First-principles data

Within DFT-LDA, the (010) surface of Al5P4As (Cm) (7.8 Å film) is found to have a calculated bandgap of 1.29 eV.